Simulation summary

| compound | symmetry | system | method | remark | result |
|---|---|---|---|---|---|
| Mo substituting for Si at the Σ11 (113)[1-10] symmetric tilt grain boundary in fluorite CoSi2 | - | 2.13 solute atoms per nm² | r2SCAN | - | shortest Mo–Co interatomic distance 2.32 Å; shortest Mo–Si interatomic distance 2.58 Å; segregation-induced normal expansion of the grain boundary, relative to the undecorated boundary 0.04 Å |
| otherwise H-covered Si(110) | - | reaction GeCl4(g) → GeCl3* + Cl* (dissociative adsorption) at two top atoms that surface each other across a trough (bare Si and bare Si), 1.25 nm² cell | r2SCAN+rVV10 | not checked against measurements | binding energy before reaction (negative if bound) -0.35 eV; E(product) − E(separated reactants) -2.94 eV |
| Mo(NH2)F3* → MoF3* + NH2* on the Mo/N-terminated β-Mo2N(001) surface | - | - | harmonic transition-state theory on RPBE//rev-vdW-DF2 | - | base-10 logarithm of the forward reaction rate constant in s⁻¹ at 200 °C 2.7; base-10 logarithm of the forward reaction rate constant in s⁻¹ at 300 °C 4.6; base-10 logarithm of the forward reaction rate constant in s⁻¹ at 400 °C 5.9; 300 °C reverse rate constant per site at unit coverages, log10(k/s⁻¹) 9.7 |
| bare TiN(100) | - | WCl5 adsorbed on a full inhibitor layer of aniline (bound by aniline → C6H6N* + ½ H2; 4.5 per nm²), less one molecule per cell,, 1.78 nm² cell | r2SCAN+rVV10 | not checked against measurements; the adsorbed precursor is ionized, so this holds only at about one per cell | molecular adsorption energy (negative if bound) -1.09 eV |
| a-InGaZnO (In:Ga:Zn = 5:1:6) | - | O atom (bonded to 2 In and 2 Zn; to 2 In and 3 Zn without the defect; 2.82 Å from the defect) at an O vacancy (charge +2; the missing O was bonded to 2 In and 2 Zn; nearest metals Zn at 1.9 Å, In at 2.2 Å, In at 2.3 Å, Zn at 2.6 Å and Ga at 3.2 Å) | LAK on r2SCAN geometries | such values missed their lab check; a learned potential made the glass | nuclear quadrupole coupling constant C_Q of ¹⁷O 1.74 MHz |
| Ta_Al at the 180° (10-10) domain wall in wurtzite AlN | - | IDB* zigzag inversion boundary, net charge +2 on the defect, defect density on the wall 1 per 93 Å², wall moving as a whole flat front | LDA on r2SCAN+rVV10 geometries | not checked against measurements | DW migration barrier, defect-free, same wall area 2.976 eV |
| unmodified rhodium (111) | - | ordered monolayer of the thiol C4H10S (R-SH → RS* + ½ H2, R = butyl) | optB88-vdW on rev-vdW-DF2 geometries | this kind of calculation missed its lab check | surface density that minimises the energy per adsorbed molecule (4.02, 4.6 and 5.36 compared) 4.02 molecules/nm² |
| isolated Mo adatom on the bare GaAs(110) surface | - | including reactions with the surface | rev-vdW-DF2 | the same calculation in r2SCAN+rVV10 missed its lab check; it reacts with the surface, and a lower structure may well be missing | atomic binding energy to the surface, referenced to the atom in vacuum (positive if bound) 3.42 eV |
| SiH3F/t-WSi2(112) (Si-terminated) | - | - | optB88-vdW//rev-vdW-DF2 | the same calculation in rev-vdW-DF2 missed its lab check on binding energies | G_ads (harmonic), 10 Pa, 200 °C 0.73 eV; G_ads (harmonic), 10 Pa, 300 °C 0.93 eV; G_ads (harmonic), 10 Pa, 400 °C 1.13 eV |
| first transition state in the aqueous cleavage of the Ge-H bond of GeH(SiH3)(OH)-H (a cluster model of SiGe) by HF | - | 3 further explicit waters, etchant at 1 mol/L, associative path; at this point: Ge-F forms and 4 H transfers | B3LYP-D4/C-PCM | - | Ge–H distance to the leaving group 1.538 Å; unsigned wavenumber of the imaginary mode 359 cm^-1; length of the partially formed Ge-F bond 2.167 Å; entering group–reaction centre–leaving group angle 84 degrees |
| Al0.75Sc0.25N:Y (16.7 cat%), layered hexagonal structure with the layers fixed flat | - | pinned to the wurtzite polymorph's (0001) surface mesh, biaxial in-plane strain of -2%, cation disorder from a single Al28Sc12Y8N48 SQS | PBEsol | not checked against measurements | total energy difference with respect to the wurtzite-phase film 303.8 meV per formula unit |
| amorphous GaZnO_x (Ga/Zn = 5/1) | - | O atom (bonded to 3 Ga; 2.98 Å from the defect) at an O vacancy holding one H (charge +1; as H on metal; the missing O was bonded to 3 Ga; nearest metals Ga at 1.8 Å, Ga at 2.2 Å, Ga at 2.4 Å, Ga at 3.3 Å and Ga at 3.5 Å) | HSE06 on r2SCAN geometries | such values missed their lab check; a learned potential made the glass | nuclear quadrupole coupling constant C_Q of ¹⁷O 6.14 MHz |
| alpha-aluminum(III) oxide | R-3c | point defect Rh_i, overall spin moment 1 μB when the defect charge is 0, 0 μB when it is -1 | HSE06 | - | mass-weighted atomic displacement between the relaxed 0 and -1 charge states 8.75 amu^½ Å; ΔR_max between charge states 0 and -1 0.70 Å |
| gaseous B(NMe2)2(OiPr) | - | - | PBE0-D3(BJ) | - | shortest B–N bond distance between the central atom and a ligand 1.422 Å; longest center-to-ligand B-N distance 1.433 Å; central-atom-to-ligand B-O distance 1.386 Å; intrinsic atomic orbital (IAO) charge of the central B atom 0.47 e; net Bader charge on the B center 2.29 e |
| SiH4* + Cl* → SiH3* + HCl* on Mo(110) predosed to 8.9 Cl per nm² | - | simulation cell of 1.12 nm² in the surface plane | RPBE//rev-vdW-DF2 | an adsorbed state may be short-lived; it may split as it lands; a lower path, on which other bonds change too, may exist; only an estimate, as no saddle converged | energy barrier measured from the isolated adsorbed reactants 2.55 eV |
| β-trisilicon tetranitride | - | Al_Si–Va_N center, charge -1, spin 1/2, on the N site with 3 Si at a mean 1.73 Å, about Cs symmetry, nucleus: Si with 3 N at 1.76 to 1.78 Å, with the most spin | r2SCAN on HSE06 geometries | the isotropic part lacks core polarization | Fermi-contact hyperfine coupling a for silicon-29 -742 MHz; ²⁹Si dipolar hyperfine coupling T (A∥ = a_iso + 2T) -34.3 MHz |